Formula; Case; Theory; Remark; Vacuum level at the polarization's positive face minus that at its negative face [eV]
free-standing HfO2 slab (parent phase: polar orthorhombic Pca21, orientation: (011), cation layers: 8); polar axis along c, 3 H2O adsorbed on each surface and 1 H⁺ transferred from the positive to the negative surface per 37 Å² cell; r2SCAN on r2SCAN+rVV10 geometries; "not checked against measurements; some molecules are loosely bound and turn easily; sensitive to the arrangement of H"; -0.08